crystal	system	theory	Sn–N(ring) bond length [angstrom]	Sn–OH distance [angstrom]	min. Sn–water bond length [angstrom]	longest Sn–O(aqua) distance [angstrom]
Sn(C2H3N3)(OH)(H2O)2⁺ (aq)	distorted seesaw, singlet, ligand bound by 1 ring N, protonated at ring N; ligand, in any protonation state: 1,2,4-triazole	B3LYP-D4/C-PCM with no outer waters	2.382	2.076	2.511	2.523